Crystal	System	Method	Remark	Hf 4f7/2 BE (vs. E_vac of the adsorbate-free surface, one-point calibration to experiment) [eV]
non-crystalline HfO2 carrying 6.7 fluorine atoms per nm² of surface	surface Hf atom (bonded to 3 O and 3 F, and to S of the adsorbate; 2.7 Å below the adsorbate-free surface's top heavy atom) beside intact adsorbed EtSH, 0.84 nm⁻² coverage	HSE06 ΔSCF on r2SCAN+rVV10 geometries	its lab check passed, but had no case like this; one small patch, and a learned potential made the glass; the surface is metastable, as it has a lower form; its calibration, in a metal, may not carry over; less sure for a transition metal in a compound	22.54